Ga<sub>2</sub>TeSe<sub>4</sub> [I4/m], -1% uniaxial strain along [001] / r2SCAN meta-GGA / mean electron effective mass 0.27 electron masses
Ga<sub>3</sub>NbTa<sub>4</sub> [I4/mmm] / DFT (PBEsol) (remark: doubtful: two programs disagree under PBEsol) / extinction coefficient at 589 nm 3.503